The etch step (*N)2(*NH)SiH + H2O(g) → (*N)2(*NH)Si(OH) + H2(g) (H2O replacing H) on β-Si$_3$N$_4$ (0001) slab, Si-H coverage 6.0 nm⁻² and NH coverage 6.0 nm⁻² (simulation box with 1.50 nm² in-plane area) was studied in HSE06-D3(BJ)//r2SCAN+rVV10 (remark: not checked against measurements), where its ΔE$_{ads}$ prior to reaction (< 0 when bound) equals -0.38 eV, its ΔE$_{rxn}$ with reactants and products at infinite separation equals -0.94 eV, its reaction energy from separated reactants to separated products at the most favorable site found equals -1.06 eV, its relative energy of the adsorbed product state (separated reactants = 0) equals -1.02 eV and its energy required to desorb the volatile reaction product equals 0.08 eV.

A nearest-neighbor $\mathrm{Si_{Al}}$–$\mathrm{Y_{Al}}$ pair in sapphire (aluminum(III) oxide) (charge +1, atom: Si with 6 O at 1.79 to 1.86 Å, part of the defect) was studied in HSE06 ΔSCF on r2SCAN geometries (remark: such values missed their lab check; the frozen core may make Si's shifts 10 to 20% too large), where its Si 2p binding energy minus that of silicon substituting for aluminum in charge state +1 equals -0.15 eV.

The reaction Hf(OCH3)2* + 2 F* → Hf vacancy + HfF2(OCH3)2(g) at a top Hf atom (originally bonded to 6 F; already out on the surface, 6.3 Å from its lattice site) on fluorine-terminated m-HfO$_2$(-111) with a F surface density of 18.3 nm⁻² (surface: rebuilt, cell area: 1.31 nm²) was studied in rev-vdW-DF2//r2SCAN+rVV10 (remark: not checked against measurements; includes a rearrangement of the surface; the surface has many rebuilt forms, and lower ones may exist; the surface is metastable, as it has a lower form), where its E$_{des}$ of the etch product equals 2.32 eV.

Within r²SCAN, the (001) facet of dinickel silicide (Ni$_2$Si) (Pnma, #62) (Co$_2$Si-type structure (b < a < c), 21.0 Å slab relaxed in a 1×1 cell, cleaved between atomic planes 0.63 Å apart, Ni-terminated on both sides, Si atom 0.44 Å below the outermost atom) is found to have an outward displacement from the ideal bulk position of 0.04 Å, an in-plane displacement from the bulk position of 0.08 Å, a Bader effective charge Q of 0.47 e and a minimum Si-Ni distance of 2.246 Å.